According to HSE, Bi₄MgO₉ (#13) has a calculated Eg (direct) of 2.56 eV and a calculated E_gap with SO coupling of 2.39 eV.

At the r²SCAN level, Hf3GeB4 (P-6m2) shows a G-modulus of 162 GPa and a modulus of elasticity of 384 GPa.

According to r²SCAN, W9Al (P4/mmm) has a volumetric mass density of 17.70 g/cm^3, a cohesive energy per atom of 7.48 eV atom⁻¹ and a N(EF) of 0.542 per eV per atom.

At the BEEF-vdW, on RPBE's structures level, the (0001) surface of Ni3ReTe8 (P-3m1) (slab: large) shows an adsorption energy ΔE_H calculated with the BEEF-vdW functional of 0.09 eV, an adsorption energy ΔE_S calculated with the BEEF-vdW functional of 0.10 eV and a BEEF-vdW adsorption energy of H relative to that of S of 0.00 eV.